First-principles data

compound & space group & case & functional & remark & result & lab value \\
\hline
tetragonal Fr$_{2}$CuCl$_{5}$ & #107 & - & r2SCAN+rVV10 shifted to the HSE06 gap & - & linear absorption coefficient (direct transitions, 589 nm) 13 per μm & - \\
body-centered cubic Rb & - & - & AM05 & - & G (polycrystalline average) 0.927 GPa; Young's modulus of a randomly oriented polycrystal 2.49 GPa; orientation-averaged Poisson's ratio 0.345; c$_{11}$ 3.0 GPa; c$_{12}$ 2.5 GPa; c$_{13}$ 2.5 GPa & shear modulus = 0.912 GPa (bcc (A2)), Young's modulus = 2.35 GPa (bcc, 300 K, annealed), Poisson's ratio = 0.29 (bcc), C11 = 2.96 GPa (cubic, single crystal, 170 K), C12 = 2.5 GPa (bcc, 298 K) \\
orthorhombic TaIr$_{2}$Zn & #47 & - & r2SCAN meta-GGA & - & magnitude of the Ir quadrupole coupling constant 349 MHz; frequency of the uppermost Ir NQR line 175 MHz & - \\
monoclinic Ba$_{2}$TaO$_{4}$ & #12 & - & r2SCAN+rVV10 & - & enthalpy of formation -3.06 eV atom⁻¹ & - \\
orthorhombic MgSeO$_{4}$ & #63 & point defect C$_{O}$, 8g site at (0.25, 0.47, 0.25) & r2SCAN with HSE06 band edges & - & charge-state transition level (+/0) under the CBM 0.27 eV & - \\
MgIn15Sn4 & P4/mmm & - & r2SCAN meta-GGA & - & E$_{hull}$ 69 meV/atom & - \\
rhombohedral Pd$_{12}$CuAu$_{6}$ & #148 & - & r2SCAN meta-GGA & - & principal EFG component V$_{zz}$ at the Au site -1.03 ×10²¹ V/m²; asymmetry parameter of the electric field gradient at Au 0.86 & - \\
tetragonal MgF$_{2}$(110) on a tetragonal Bi$_{2}$O$_{2}$Se(101) substrate & - & - & r2SCAN+rVV10 with HSE06 band edges & this method missed its lab check & conduction band offset E$_{c}$(MgF$_{2}$) − E$_{c}$(Bi$_{2}$O$_{2}$Se) 3.00 eV & - \\
trigonal BaPdIrO$_{6}$ & #149 & - & r2SCAN+SOC & - & local orbital moment on Pd for spin quantisation along the c axis 0.008 μB; local orbital moment on Ir for spin quantisation along the c axis -0.035 μB; local orbital moment on O for spin quantisation along the c axis 0.017 μB; m$_{orb}$(Ir) for M ∥ [1 −1 0] -0.003 μB; m$_{orb}$(O) for M ∥ [1 −1 0] 0.012 μB & - \\
monoclinic SrLaMgRuO6 & Pc & - & r2SCAN meta-GGA & - & lowest magnon velocity 1.7 km s⁻¹ & - \\
monoclinic C$_{2}$H$_{7}$NS & #9 & - & r2SCAN+rVV10 & - & vibrational entropy S$_{vib}$ at T = 50 K 16 J/(mol K) & - \\
trigonal CdTcCl$_{6}$ & #162 & - & r2SCAN+SOC & - & magnetocrystalline anisotropy K -0.13 MJ/m³; anisotropy energy E$_{ani}$ -0.17 meV per magnetic atom & - \\
corundum-type In2O3 & R-3c & Al on In's site, in the growth that favours it most & r2SCAN with HSE06 band edges & - & formation energy at the VBM for charge state +1 0.07 eV; formation energy at the VBM for charge state 0 0.93 eV & - \\
rhombohedral Li$_{6}$OsO$_{6}$ & #148 & - & r2SCAN shifted to the HSE06 gap & - & linear absorption coefficient (direct transitions, 589 nm) 0.00 per μm & - \\
MnZnAl2 & I-4m2 & - & r2SCAN+SOC & - & local orbital moment on Mn for spin quantisation along the c axis 0.017 μB; orbital moment of Mn for a-axis magnetisation 0.018 μB & - \\
KBH4 & P42/nmc & interstitial B & r2SCAN with HSE06 band edges & further charges may be stable & ZPL (h⁺ capture at q = 0) 4.04 eV; d$_{FC}$ (hole capture, initial charge state 0) 3.05 eV & - \\
cubic Co$_{3}$InN & #221 & - & r2SCAN meta-GGA & without LO-TO splitting & maximum zone-center phonon frequency (no LO-TO splitting) 550 cm^-1 & - \\
monoclinic BaGa$_{2}$SiO$_{6}$ & #15 & for T = 300 K & r2SCAN meta-GGA & - & phonon frequency below which 50% of the heat is carried for a grain size of 100 nm 102 cm^-1; phonon frequency below which 90% of the heat is carried for a grain size of 100 nm 295 cm^-1 & - \\
orthorhombic Ba$_{2}$Zn & #36 & - & r2SCAN meta-GGA & - & product of resistivity and electron mean free path along the least favourable axis 140 ×10⁻¹⁶ Ω m² & - \\
monoclinic CaLaO$_{2}$(O$_{2}$) & #8 & - & r2SCAN meta-GGA & - & Ca rms displacement from equilibrium along a, ⟨u_a²⟩^(1/2), at 298 K 0.093 angstrom; square root of the b-axis mean-square displacement of Ca at 298 K 0.098 angstrom; r.m.s. amplitude of thermal vibration of Ca along the c-axis at T = 298 K 0.090 angstrom; La rms displacement from equilibrium along a, ⟨u_a²⟩^(1/2), at 298 K 0.074 angstrom; square root of the b-axis mean-square displacement of La at 298 K 0.077 angstrom; r.m.s. amplitude of thermal vibration of La along the c-axis at T = 298 K 0.089 angstrom & - \\
Hf3SnO8 & P2 & Sn on Hf's site, site 1c at 0.5 0.5 0, in the growth that favours it most & r2SCAN with HSE06 band edges & further charges may be stable & energy of defect formation with the Fermi level at the gap centre -0.03 eV & - \\
Wadsley–Roth Nb$_{9}$O$_{21}$(PO$_{4}$) & #82 & point defect Nb$_{i}$, at the defect's most favorable μ limit & r2SCAN with HSE06 band edges & further charges may be stable; By its imaginary polar vibration the perfect crystal would distort at 0 K, and these numbers are for the undistorted form & formation energy at the VBM for charge state +5 -14.50 eV; formation energy at the VBM for charge state +4 -11.45 eV; formation energy at the VBM for charge state +3 -7.92 eV & - \\
triclinic Mn(SO$_{4}$)$_{2}$ & #2 & - & r2SCAN+U+rVV10 & - & m$_{e}$* along [1−10] 2.2 m0; electron effective mass along a direction 2° from [110] 5.8 m0 & - \\
orthorhombic K$_{2}$PtAs$_{2}$ & #63 & - & r2SCAN+SOC & The undoped crystal's own electrons and holes change the coefficient by 10 μV/K or more up to 10¹⁸ per cm³ at 300 K, up to 10²⁰ at 600 K and up to 10²⁰ at 900 K, and the second set's often at heavier doping and lower temperature too. Those values, of which some even have their sign reversed, hang on the gap, and on giving electrons and holes the same relaxation time. r2SCAN usually makes a gap too narrow & undoped a-axis Seebeck coefficient at room temperature -774 uV/K; Seebeck coefficient along b at zero doping and T = 300 K -10 uV/K & - \\